Re2 Se1 Te3 (P3m1) / rSCAN / density of states N(E) averaged over approximately EF ± 0.2 eV 0.455 states/eV per atom / spin polarization P close to the Fermi level 65.01 % / largest atomic spin magnetic moment 0.992 μB